We ran BEEF-vdW on rev-vdW-DF2 geometries on an ordered monolayer of the carboxylic acid C3H6O2 (R-COOH → RCOO* + ½ H2, R = ethyl) on (111) face of bare nickel (remark: not checked against measurements; a small difference, which magnifies errors) and found that its ΔE per added molecule (3.85 → 4.81 molecules/nm², ΔE < 0 favorable) is -0.9 eV and its ΔE per added molecule (4.81 → 5.50 molecules/nm², ΔE < 0 favorable) is 0.5 eV. When an ordered monolayer of the phosphonic acid C6H7O3P (R-PO(OH)2 → RPO3H* + ½ H2, R = phenyl) on unpassivated θ-TaN(0001), Ta-terminated is calculated with BEEF-vdW on rev-vdW-DF2 geometries (remark: not checked against measurements; the uncoated surface has a lower, rebuilt form; a small difference, which magnifies errors; at one density or more, not every molecule is bonded to the surface; at one density or more, a ring has leant over, and binds through its carbons; at one density or more, a proton has passed between the heads, so the equation gives their average form; at one density or more, a packing that reacted further is lower, so the layer may not last), the ΔE per added molecule (3.36 → 3.84 molecules/nm², ΔE < 0 favorable) is -4.5 eV. We ran rev-vdW-DF2 on an ordered monolayer of the amine C6H7N (R-NH2 → RNH2*, R = phenyl) on pristine NiAl(110) (remark: not checked against measurements; a small difference, which magnifies errors) and found that its ΔE per added molecule (3.46 → 4.33 molecules/nm², ΔE < 0 favorable) is -0.6 eV. We ran optB88-vdW on rev-vdW-DF2 geometries on an ordered monolayer of C6H6O (R-OH → RO* + ½ H2, R = phenyl) on (100) face of bare copper (remark: not checked against measurements; a small difference, which magnifies errors) and found that its ΔE per added molecule (3.94 → 4.51 molecules/nm², ΔE < 0 favorable) is -0.7 eV and its ΔE per added molecule (4.51 → 5.26 molecules/nm², ΔE < 0 favorable) is -0.6 eV. We ran rev-vdW-DF2 on an ordered monolayer of the carboxylic acid C13H23F3O2 (R-COOH → RCOO* + H*, R = 12,12,12-trifluorododecyl, H* on a surface anion) on bare rutile TiO2(110) (remark: not checked against measurements; sensitive to the slab's thickness; a small difference, which magnifies errors) and found that its ΔE per added molecule (2.61 → 3.49 molecules/nm², ΔE < 0 favorable) is -2.2 eV. When an ordered monolayer of the alcohol C8H18O (R-OH → RO* + H*, R = octyl, H* on a surface anion) on clean hexagonal La2O3(0001) slab is calculated with optB88-vdW on rev-vdW-DF2 geometries (remark: not checked against measurements; a small difference, which magnifies errors; at one density or more, includes a rearrangement of the surface), the ΔE per added molecule (2.99 → 3.74 molecules/nm², ΔE < 0 favorable) is -2.5 eV and the ΔE per added molecule (3.74 → 4.99 molecules/nm², ΔE < 0 favorable) is -1.7 eV. We ran BEEF-vdW on rev-vdW-DF2 geometries on an ordered monolayer of the phosphonic acid C4H11O3P (R-PO(OH)2 → RPO3* + H2, R = butyl) on bare Au(111) (remark: not checked against measurements; without the herringbone reconstruction; a small difference, which magnifies errors) and found that its ΔE per added molecule (3.43 → 3.92 molecules/nm², ΔE < 0 favorable) is 1.1 eV and its ΔE per added molecule (3.92 → 4.58 molecules/nm², ΔE < 0 favorable) is 2.0 eV. When an ordered monolayer of the alkene C12H7F17 (Ge-H* + R-CH=CH2 → Ge-CH2CH2R*, R = 1H,1H,2H,2H-perfluorodecyl) on H-passivated Ge(111) surface with one H per top-layer Ge is calculated with BEEF-vdW on rev-vdW-DF2 geometries (remark: not checked against measurements; a small difference, which magnifies errors), the ΔE per added molecule (2.41 → 2.89 molecules/nm², ΔE < 0 favorable) is -2.8 eV and the ΔE per added molecule (2.89 → 3.61 molecules/nm², ΔE < 0 favorable) is -1.5 eV. We ran rev-vdW-DF2 on an ordered monolayer of the aminosilane C15H36N2Si (O-H* + R-SiMe2(NMe2) → O-SiMe2R* + HNMe2, R = 11-aminoundecyl) on α-quartz SiO2(0001) surface with a geminal silanol density of 9.7 nm⁻² (remark: not checked against measurements; a small difference, which magnifies errors) and found that its ΔE per added molecule (1.95 → 2.44 molecules/nm², ΔE < 0 favorable) is -0.9 eV and its ΔE per added molecule (2.44 → 3.25 molecules/nm², ΔE < 0 favorable) is -0.2 eV. When an ordered monolayer of the carboxylic acid C3H6O2 (R-COOH → RCOO* + ½ H2, R = ethyl) on (111) face of bare silver is calculated with optB88-vdW on rev-vdW-DF2 geometries (remark: not checked against measurements; a small difference, which magnifies errors), the ΔE per added molecule (3.97 → 4.63 molecules/nm², ΔE < 0 favorable) is -0.6 eV and the ΔE per added molecule (4.63 → 5.56 molecules/nm², ΔE < 0 favorable) is -0.7 eV. When an ordered monolayer of the amine C8H19N (R-NH2 → RNH2*, R = octyl) on (111) face of bare platinum is calculated with optB88-vdW on rev-vdW-DF2 geometries (remark: not checked against measurements; a small difference, which magnifies errors), the ΔE per added molecule (3.75 → 4.28 molecules/nm², ΔE < 0 favorable) is -1.2 eV and the ΔE per added molecule (4.28 → 5.00 molecules/nm², ΔE < 0 favorable) is -1.2 eV. When an ordered monolayer of the aminosilane C15H33NSi (O-H* + R-SiMe2(NMe2) → O-SiMe2R* + HNMe2, R = undec-10-enyl) on hydroxylated α-Al2O3(0001) surface with 15.3 bridging OH groups per nm² is calculated with optB88-vdW on rev-vdW-DF2 geometries (remark: not checked against measurements; a small difference, which magnifies errors), the ΔE per added molecule (2.04 → 2.56 molecules/nm², ΔE < 0 favorable) is -1.1 eV and the ΔE per added molecule (2.56 → 3.41 molecules/nm², ΔE < 0 favorable) is 2.1 eV. We ran BEEF-vdW on rev-vdW-DF2 geometries on an ordered monolayer of the phosphonic acid C11H25O3P (R-PO(OH)2 → RPO3H* + H*, R = undecyl, H* on a surface anion) on pristine AlN(10-10) (remark: not checked against measurements; a small difference, which magnifies errors; at one density or more, protons moved, so the layer isn't quite the equation's product) and found that its ΔE per added molecule (2.59 → 3.24 molecules/nm², ΔE < 0 favorable) is -7.2 eV. When an ordered monolayer of the amine C18H39N (R-NH2 → RNH2*, R = octadecyl) on adsorbate-free rutile-type SnO2(110) is calculated with rev-vdW-DF2 (remark: not checked against measurements; sensitive to the slab's thickness; a small difference, which magnifies errors; at one density or more, not every molecule is bonded to the surface), the ΔE per added molecule (3.11 → 4.66 molecules/nm², ΔE < 0 favorable) is -1.7 eV. When an ordered monolayer of the carboxylic acid C3H6O2 (R-COOH → RCOO* + ½ H2, R = ethyl) on bare Ta(110) is calculated with optB88-vdW on rev-vdW-DF2 geometries (remark: not checked against measurements; a small difference, which magnifies errors; at one density or more, a carboxylate has bent over, and binds through its carbon too), the ΔE per added molecule (3.72 → 4.35 molecules/nm², ΔE < 0 favorable) is -2.4 eV and the ΔE per added molecule (4.35 → 5.21 molecules/nm², ΔE < 0 favorable) is -2.8 eV. We ran rev-vdW-DF2 on an ordered monolayer of C6H6O (R-OH → RO* + H*, R = phenyl, H* on a surface anion) on bare β-Ga2O3(010) (remark: not checked against measurements; the uncoated surface has a lower, rebuilt form; a small difference, which magnifies errors; at one density or more, includes a rearrangement of the surface) and found that its ΔE per added molecule (1.46 → 2.91 molecules/nm², ΔE < 0 favorable) is -1.9 eV. We ran r2SCAN+rVV10 on rev-vdW-DF2 geometries on an ordered monolayer of the aminosilane C22H49NSi (O-H* + R-SiMe2(NMe2) → O-SiMe2R* + HNMe2, R = octadecyl) on Si(111), with one OH on each top Si atom (remark: not checked against measurements; a small difference, which magnifies errors) and found that its ΔE per added molecule (2.23 → 2.61 molecules/nm², ΔE < 0 favorable) is -2.7 eV and its ΔE per added molecule (2.61 → 3.13 molecules/nm², ΔE < 0 favorable) is 0.0 eV. When an ordered monolayer of the phosphonic acid C8H19O3P (R-PO(OH)2 → RPO3H* + H*, R = octyl, H* on a surface anion) on pristine MgO(100) is calculated with r2SCAN+rVV10 on rev-vdW-DF2 geometries (remark: not checked against measurements; a small difference, which magnifies errors; at one density or more, protons moved, so the layer isn't quite the equation's product; at one density or more, the molecules pull a cation off the surface, and may etch it), the ΔE per added molecule (3.79 → 4.55 molecules/nm², ΔE < 0 favorable) is -5.4 eV. When an ordered monolayer of the amine C18H39N (R-NH2 → RNH2*, R = octadecyl) on bare m-ZrO2(001) surface is calculated with r2SCAN+rVV10 on rev-vdW-DF2 geometries (remark: not checked against measurements; the surface may rebuild to a lower form; a small difference, which magnifies errors; at one density or more, includes a rearrangement of the surface), the ΔE per added molecule (2.48 → 3.73 molecules/nm², ΔE < 0 favorable) is -3.1 eV. We ran r2SCAN+rVV10 on rev-vdW-DF2 geometries on an ordered monolayer of C6H6O (R-OH → RO* + ½ H2, R = phenyl) on (110) face of bare tungsten (remark: not checked against measurements; a small difference, which magnifies errors; at one density or more, a ring has leant over, and binds through its carbons) and found that its ΔE per added molecule (3.54 → 4.04 molecules/nm², ΔE < 0 favorable) is -5.4 eV and its ΔE per added molecule (4.04 → 4.72 molecules/nm², ΔE < 0 favorable) is -1.4 eV. When an ordered monolayer of the phosphonic acid C12H27O3P (R-PO(OH)2 → RPO3H* + ½ H2, R = dodecyl) on (0001) face of bare titanium is calculated with optB88-vdW on rev-vdW-DF2 geometries (remark: not checked against measurements; r2SCAN+rVV10's magnetism here may be an artefact; a small difference, which magnifies errors; at one density or more, a packing that reacted further is lower, so the layer may not last; at one density or more, without spin, though the layer may be magnetic), the ΔE per added molecule (3.37 → 3.85 molecules/nm², ΔE < 0 favorable) is -4.8 eV. When an ordered monolayer of the aminosilane C10H17NSi (O-H* + R-SiMe2(NMe2) → O-SiMe2R* + HNMe2, R = phenyl) on 4H-SiC(0001), with one OH on each top Si atom is calculated with BEEF-vdW on rev-vdW-DF2 geometries (remark: not checked against measurements; on the hexagonally stacked one of this polytype's two terraces; a small difference, which magnifies errors; at one density or more, the reference surface relaxed to a lower form), the ΔE per added molecule (2.04 → 2.44 molecules/nm², ΔE < 0 favorable) is 3.2 eV. We ran optB88-vdW on rev-vdW-DF2 geometries on an ordered monolayer of the silanetriol C11H27NO3Si (O-H* + R-Si(OH)3 → O-Si(OH)2R* + H2O, R = 11-aminoundecyl) on OH/NH-terminated β-Si3N4(0001) (6.0 and 6.0 nm⁻², respectively) (remark: not checked against measurements; the silanes aren't cross-linked; the uncoated surface has a lower, rebuilt form; a small difference, which magnifies errors) and found that its ΔE per added molecule (2.00 → 4.00 molecules/nm², ΔE < 0 favorable) is -1.6 eV. We ran rev-vdW-DF2 on an ordered monolayer of the thiol C10H5F17S (R-SH → RS* + H*, R = 1H,1H,2H,2H-perfluorodecyl, H* on a surface anion) on bare tetragonal SrTiO3(001), TiO2-ended (remark: not checked against measurements; a small difference, which magnifies errors) and found that its ΔE per added molecule (1.65 → 2.20 molecules/nm², ΔE < 0 favorable) is -0.7 eV and its ΔE per added molecule (2.20 → 3.30 molecules/nm², ΔE < 0 favorable) is -1.4 eV. When an ordered monolayer of the thiol C12H23F3S (R-SH → RS* + ½ H2, R = 12,12,12-trifluorododecyl) on bare RuAl(110) is calculated with r2SCAN+rVV10 on rev-vdW-DF2 geometries (remark: not checked against measurements; r2SCAN+rVV10's magnetism here may be an artefact; a small difference, which magnifies errors), the ΔE per added molecule (3.19 → 3.99 molecules/nm², ΔE < 0 favorable) is -3.8 eV. We ran rev-vdW-DF2 on an ordered monolayer of the thiol C8H18S (R-SH → RS* + H*, R = octyl, H* on a surface anion) on pristine RuO2(110) (remark: not checked against measurements; r2SCAN+rVV10's magnetism here may be an artefact; a small difference, which magnifies errors; at one density or more, a packing that reacted further is lower, so the layer may not last; at one density or more, without spin, though the layer may be magnetic) and found that its ΔE per added molecule (3.40 → 5.10 molecules/nm², ΔE < 0 favorable) is -1.9 eV. When an ordered monolayer of the thiol C7H8S (R-SH → RS* + ½ H2, R = benzyl) on bare Rh(111) is calculated with BEEF-vdW on rev-vdW-DF2 geometries (remark: not checked against measurements; a small difference, which magnifies errors), the ΔE per added molecule (3.22 → 4.02 molecules/nm², ΔE < 0 favorable) is -1.9 eV and the ΔE per added molecule (4.02 → 4.60 molecules/nm², ΔE < 0 favorable) is 0.0 eV. When an ordered monolayer of the phosphonic acid C12H27O3P (R-PO(OH)2 → RPO3H* + H*, R = dodecyl, H* on a surface anion) on adsorbate-free rutile-type GeO2(110) is calculated with optB88-vdW on rev-vdW-DF2 geometries (remark: not checked against measurements; sensitive to the slab's thickness; a small difference, which magnifies errors), the ΔE per added molecule (2.80 → 3.74 molecules/nm², ΔE < 0 favorable) is -3.0 eV. When an ordered monolayer of the carboxylic acid C13H23F3O2 (R-COOH → RCOO* + ½ H2, R = 12,12,12-trifluorododecyl) on (0001) face of bare cobalt is calculated with rev-vdW-DF2 (remark: not checked against measurements; a small difference, which magnifies errors), the ΔE per added molecule (3.17 → 3.81 molecules/nm², ΔE < 0 favorable) is -1.9 eV and the ΔE per added molecule (3.81 → 4.76 molecules/nm², ΔE < 0 favorable) is -2.0 eV. When an ordered monolayer of the thiol C8H18S (R-SH → RS* + ½ H2, R = octyl) on (10-10) face of bare ruthenium is calculated with BEEF-vdW on rev-vdW-DF2 geometries (remark: not checked against measurements; a small difference, which magnifies errors), the ΔE per added molecule (3.49 → 4.36 molecules/nm², ΔE < 0 favorable) is -2.6 eV. When an ordered monolayer of the sulfonic acid C6H6O3S (R-SO3H → RSO3* + H*, R = phenyl, H* on a surface anion) on bare Cu2O(111) is calculated with BEEF-vdW on rev-vdW-DF2 geometries (remark: not checked against measurements; a non-stoichiometric surface may be more stable; a small difference, which magnifies errors; at one density or more, not every molecule is bonded to the surface; at one density or more, protons moved, so the layer isn't quite the equation's product; at one density or more, includes a rearrangement of the surface), the ΔE per added molecule (3.23 → 4.84 molecules/nm², ΔE < 0 favorable) is -0.5 eV. When an ordered monolayer of the thiol C4H10S (R-SH → RS* + ½ H2, R = butyl) on bare Al(111) is calculated with BEEF-vdW on rev-vdW-DF2 geometries (remark: not checked against measurements; a thicker slab binds a little more weakly; a small difference, which magnifies errors), the ΔE per added molecule (3.63 → 4.15 molecules/nm², ΔE < 0 favorable) is -0.9 eV and the ΔE per added molecule (4.15 → 4.84 molecules/nm², ΔE < 0 favorable) is -0.7 eV.